orthorhombic Pd5 Tl1 in No. 65 | PET-OMat-S (machine-learned potential) | V/N 16 Å³ per atom
MgNi2Zn3 in P6/mmm | HSE | calculated band gap 0.0 eV
TaZrC in P31m | HSE | E_form -0.6 eV atom⁻¹
BaNiCu2 in R3m | PET-OMat-S (machine-learned potential) | arithmetic mean of the Voigt and Reuss shear moduli 21.72 GPa | VRH-averaged elastic modulus E 57.51 GPa | c11 121.2 GPa | c12 51.03 GPa | c13 21.66 GPa | c33 79.87 GPa